| crystal | symmetry | method | ΔH$_{mix}$ relative to FeGe$_2$ (P42/mnm) and FeSi$_2$ (P42/mnm) [meV/atom] |
|---|---|---|---|
| Fe4Si3Ge5 | C2 | optPBE-vdW | 14.08 |